Simulation summary

With r2SCAN, we obtain for the sodium lead indium oxide Na3PbIn3O8 (space group #166) a field gradient Vzz (Na) of 0.37 ×10²¹ V/m², a field gradient's asymmetry (Na) of 0.75, a quadrupole coupling size (Na) of 0.939 MHz, a highest NQR line (Na) of 0.512 MHz, a field gradient Vzz (Pb) of 13.0 ×10²¹ V/m² and a field gradient's asymmetry (Pb) of 0.00.

Calculations on the scandium copper phosphide ScCu4P2 (space group #166) with r2SCAN yield a field gradient Vzz (Sc) of 0.02 ×10²¹ V/m², a field gradient Vzz (P) of 1.03 ×10²¹ V/m² and a field gradient's asymmetry (P) of 0.00.